Calculated properties

Calculations on Ru$_3$IrGa$_4$ (space group Im$\bar{3}$m, No. 229) with PBEsol yield a DOS within ~0.4 eV of E$_F$ of 0.687 states/eV per atom, a Voigt–Reuss–Hill shear modulus of 101.1 GPa, a polycrystalline Young's modulus (Hill) of 265.0 GPa, a highest phonon frequency at q = 0 for the cell used in the calculation of 262.6 cm-1, a Voigt-Reuss-Hill Poisson ratio ν$_{VRH}$ of 0.310 and a polycrystalline P-wave velocity of 5.547 km s⁻¹.

With HSEsol, we obtain for W$_2$Ti$_2$GeSi$_7$ (space group P4mm, No. 99) a DOS within ~0.4 eV of E$_F$ of 0.254 states/eV per atom.